Q: What does PBE0-D3(BJ) on r2SCAN+rVV10 geometries give for the reaction In-O + NH3 → In-NH2 + H-O of one molecule with one In-O bond in amorphous-phase In2O3 (attack at the In of one InO5 unit, on a typical 2.15 Å bond whose leaving O is shared by 4 In at 99°, 102° and 107° to it) (remark: a learned potential made the glass)?
A: The calculated E_g(Γ) before the molecule arrives is 2.91 eV and the calculated supercell band gap at Γ with the unreacted molecule nearby is 2.60 eV.

Q: What does PBE0-D3(BJ) on r2SCAN+rVV10 geometries give for the reaction Sn-O + HCl → Sn-Cl + H-O of one molecule with one Sn-O bond in amorphous-phase SnO2 (one bond chosen as representative, 2.22 Å long, coordination 7 O at the attacked Sn and 3 Sn at the leaving O, angles to the bond at that O 113° and 139°) (remark: a learned potential made the glass)?
A: The calculated E_g(Γ) before the molecule arrives is 2.87 eV.

Task: estimate the PBE0-D3(BJ) on r2SCAN+rVV10 geometries result for the reaction Zn-O + HF → Zn-F + H-O of one molecule with one Zn-O bond in amorphous-phase Zn2SiO4 (attack at Zn in 4-fold O coordination, breaking a typical 2.09 Å bond to O, which has 1 Si and 3 Zn nearest neighbors and bond angles of 89°, 104° and 121° with that bond) (remark: a learned potential made the glass; the molecule falls apart with no barrier).
Answer: calculated Γ-point band gap of the product supercell 4.88 eV

Q: What does PBE0-D3(BJ) on r2SCAN+rVV10 geometries give for the reaction Si-Si + HCl → Si-Cl + H-Si of one molecule with one Si-Si bond in SiOₓ glass (x = 1.5, simulated as Si44O66) (one bond of length 2.42 Å picked for a low product, attacked Si linked to 2 O and 2 Si, leaving Si linked to 2 O and 2 Si making 102°, 111° and 117° with the bond) (remark: the glass is a bond-switching model)?
A: The calculated E_g(Γ) before the molecule arrives is 4.65 eV, the calculated supercell band gap at Γ with the unreacted molecule nearby is 4.67 eV and the calculated Γ-point band gap of the product supercell is 4.88 eV.

Q: What does r2SCAN+rVV10 give for the reaction Si-C + HCl → Si-Cl + H-C of one molecule with one Si-C bond in SiOCN (amorphous, 11 at% H, model formula Si40O40N18C10H14) (attacked Si[2O, 1N, 1C] on a typical 1.88 Å bond, leaving C[4Si] at 105°, 111°, 122° to the bond) (remark: the glass is a bond-switching model)?
A: The calculated E_g(Γ) before the molecule arrives is 4.89 eV, the calculated supercell band gap at Γ with the unreacted molecule nearby is 4.97 eV and the calculated Γ-point band gap of the product supercell is 4.78 eV.

Q: What does r2SCAN+rVV10 give for the reaction Si-H + HCl → Si-Cl + H2 of one molecule with one Si-H bond in silicon (amorphous, hydrogenated, 10 at.% H, cell formula H12Si108) (d(Si–H) = 1.49 Å for a single typical bond, attacked Si: 2 H, 2 Si, leaving H: 1 Si) (remark: a learned potential made the glass)?
A: The calculated E_g(Γ) before the molecule arrives is 1.25 eV, the calculated supercell band gap at Γ with the unreacted molecule nearby is 1.25 eV, the calculated HOMO–LUMO gap of the transition-state cell at Γ is 1.23 eV and the calculated Γ-point band gap of the product supercell is 1.24 eV.

Q: What does PBE0-D3(BJ) on r2SCAN+rVV10 geometries give for the reaction La-O + HCl → La-Cl + H-O of one molecule with one La-O bond in amorphous-phase La2Hf2O7 (attack at La in 8-fold O coordination, breaking a typical 2.55 Å bond to O, which has 2 Hf and 2 La nearest neighbors and bond angles of 95°, 99° and 129° with that bond) (remark: a learned potential made the glass; the molecule falls apart with no barrier; the attacked bond doesn't fully break)?
A: The calculated Γ-point band gap of the product supercell is 5.98 eV.

Q: What does r2SCAN+rVV10 give for the reaction Si-N + HCl → Si-Cl + H-N of one molecule with one Si-N bond in amorphous-phase Si4O5N2 (single representative site, d(Si–N) = 1.73 Å, attacked Si coordination: 2 O + 2 N, leaving N coordination: 3 Si, ∠Si–N–Si = 123° and 125° to the breaking bond) (remark: a learned potential made the glass; the attacked bond doesn't fully break; a higher saddle may lie on the way)?
A: The calculated HOMO–LUMO gap of the transition-state cell at Γ is 4.20 eV.